formula  symmetry  case  theory  result  experiment
MgSnZn2O4  P-42m  at 12 GPa  DFT-PBE  length of lattice vector a 4.734 Å; lattice parameter c 4.558 Å; crystallographic density Dx 5.490 g/cc; mean NN distance 1.992 Å; shortest center-to-vertex distance in the O coordination polyhedron 1.953 Å; maximum distance from O to its first-shell neighbors 2.198 Å  -
In3P2As  P3m1  -1.5% biaxial strain in the (0001) plane, other dimensions held  DFT (r2SCAN)  calculated bandgap energy 0.73 eV  -
Ge₃Si  #187  uniaxial strain ε = +1% along [0001]  Tersoff (force field)  mean atomic volume 22.1 Å³/atom  -
Hf₃NbN₄  #221  -  SevenNet-l3i5 (machine-learned potential)  bulk modulus K 271 GPa  -
Cs₂SnGeBr₆  #123  -  DFT-PBE  mean atomic volume 38.9 Å³/atom  -
cubic PbZrO3  Pm-3m  -  DFT-PBEsol  crystallographic density Dx 8.089 g/cc; mean NN distance 2.243 Å; length of lattice vector a 4.143 Å; ⟨d⟩ from the Zr site to its 6 NNs 2.072 Å  density 7.9826 g/cm³ (cubic perovskite, 520 K, X-ray density from lattice constant), a = 4.161 Å (cubic perovskite, 520 K)
CoAl  R-3m  -2% biaxial strain in the (0001) plane  LAK  net magnetization 0.73 μ_B/atom  -
HfNiGeSi  #31  (010) in-plane biaxial strain of +1.2%  DFT-PBEsol  DOS within ~0.2 eV of EF 0.345 states/eV per atom; strain-induced change in total energy 2.991 meV atom⁻¹; half-trace of the in-plane stress tensor (compression negative) 2.626 GPa  -
Ge3SiO8  Immm  -2.4% uniaxial strain along [100]  MS2  calculated direct gap Eg,dir 2.540 eV  -
YSc₃In₂N₆  #8  -  DFT-PBE  shortest center-to-vertex distance in the In coordination polyhedron 2.297 Å; maximum distance from In to its first-shell neighbors 2.458 Å  -
CuWO3  Pm-3m  -  DFT-PBEsol  crystallographic density Dx 8.525 g/cc; mean NN distance 2.090 Å; length of lattice vector a 3.861 Å; ⟨d⟩ from the Cu site to its 12 NNs 2.730 Å  -
Al₄TeSe₂S  #156  -  PET-OMat-S+D3(BJ) (machine-learned potential)  mean atomic volume 25.1 Å³/atom  -